Calculated properties

| crystal | space group | functional | mean distance from Cs to its 6 nearest neighbours [Å] | mean distance from Rb to its 6 nearest neighbours [Å] |
|---|---|---|---|---|
| Cs3RbO4 | C2 | DFT-PBEsol | 2.952 | 2.893 |